Simulation summary

Calculations on Sr2TiCrO6 (P4/mmm) (-1.5% biaxial strain in the (001) plane) with PET-OMat-S (machine-learned potential) yield a cell volume per atom of 11.8 Å³ per atom.

Calculations on ScAlAs2 (I4_1/amd) with PBE yield a cell volume per atom of 19.9 Å³ per atom.

Calculations on Sn2SeTe (R-3m) with PBEsol yield a cell volume per atom of 28.6 Å³ per atom.

Calculations on HfWSe2Te2 (P2/m) with r²SCAN yield a cell volume per atom of 26.4 Å³ per atom.